With HSE, we obtain for CdGaPS [Pmn21] a heat of formation of -0.6 eV/atom.